Simulation summary

We ran PBEsol ΔSCF on r2SCAN+rVV10 geometries on an N atom (bonded to 3 Si of the surface) of reacted NF3 (split into N (on Si) and 3 × F (on Si)) on bare Si(100) in the p(2×2) buckled-dimer reconstruction (surface coverage 0.85 nm⁻²) (remark: other products may be lower) and found that its N 1s core ionization energy (relative to the vacuum level of the surface with no adsorbate, calibrated using one experimental peak) is 402.46 eV.
When an N atom (bonded to 1 Si at 1.73 Å and 3 Hf at 2.23 to 2.42 Å; 0.3 Å into the amorphous HfO2 from the SiO2/HfO2 interface nearest the channel's upper face) in a stack of HfO2/SiO2:N/Si(001) is calculated with HSE06 ΔSCF (remark: atoms' shifts narrowly missed their lab check; one small model of the interface), the N 1s binding energy relative to the Si valence band maximum, calibrated to one experimental peak is 396.32 eV.
When an N atom (bonded to 2 C and Hf; one of 2 alike) of intact adsorbed Hf(NMe2)4 on clean C54 TiSi2(001) surface (surface coverage 0.64 nm⁻²) is calculated with RPBE ΔSCF on r2SCAN+rVV10 geometries (remark: its lab check passed, but had no case like this; the thin slab distorts; the surface is metastable, as it has a lower form), the Fermi-referenced N 1s XPS binding energy calibrated to a single measured peak is 398.22 eV.
When an N atom (bonded to 2 C and 2 Al; one of 2 alike) of gaseous tris(dimethylamido)aluminium dimer ([Al(NMe2)3]2) (isolated, in vacuum) is calculated with r2SCAN ΔSCF on r2SCAN+rVV10 geometries (remark: its lab check passed, but lacked some of these elements), the N 1s core ionization energy (vacuum-level reference, calibrated using one measured peak) is 404.23 eV, the N 1s binding energy shift relative to N bonded to 3 H in gas-phase NH3 is -1.29 eV, the initial-state contribution to the N 1s core-level shift relative to N bonded to 3 H in gas-phase NH3 is 0.73 eV and the N 1s final-state shift (screening part only) vs. N bonded to 3 H in NH3(g) is -2.02 eV.
When an N atom (bonded to 2 C and Zr; one of 3 alike) of intact adsorbed Zr(NMe2)4 on Ru(0001), with a full layer of H in fcc hollows (coverage 0.99 per nm²) is calculated with r2SCAN ΔSCF on r2SCAN+rVV10 geometries (remark: its lab check passed, but had no case like this; partly dissociated, with a bond stretched by over 18%; a bond of the surface opens; the hole is probably overscreened in this small cell; a charge-transfer final state, so the main line may lie higher), the Fermi-referenced N 1s XPS binding energy calibrated to a single measured peak is 397.53 eV.
When a surface N atom (bonded to H and 2 Si; 0.3 Å below the adsorbate-free surface's top heavy atom) beside reacted PH3 (split into PH2 (on Si) and H (on N)) on adsorbate-free β-Si3N4(0001) (surface coverage 0.67 nm⁻²) is calculated with r2SCAN ΔSCF on r2SCAN+rVV10 geometries (remark: its lab check passed, but had no case like this; the surface is metastable, as it has a lower form; other products may be lower), the N 1s core ionization energy (relative to the vacuum level of the surface with no adsorbate, calibrated using one experimental peak) is 404.06 eV, the N 1s binding energy shift relative to the substrate peak is 1.43 eV, the initial-state part of BE(N 1s) − BE(substrate N 1s) is 1.23 eV and the final-state component of the N 1s CLS (referenced to the substrate line) is 0.20 eV.
When an N atom (bonded to 3 C, and to Mo of the surface) of intact adsorbed NEt3 on pristine molybdenum (110) substrate (surface coverage 0.89 nm⁻²) is calculated with r2SCAN ΔSCF on r2SCAN+rVV10 geometries (remark: its lab check passed, but had no case like this), the Fermi-referenced N 1s XPS binding energy calibrated to a single measured peak is 400.12 eV.
When an N atom (bonded to 2 H and C, and to Hf of the surface) of intact adsorbed BuNH2 on a-HfO2 functionalized with OH at 6.7 groups/nm² (surface coverage 0.84 nm⁻²) is calculated with PBEsol ΔSCF on r2SCAN+rVV10 geometries (remark: its lab check passed, but had no case like this; one small patch, and a learned potential made the glass), the N 1s core ionization energy (relative to the vacuum level of the surface with no adsorbate, calibrated using one experimental peak) is 404.46 eV.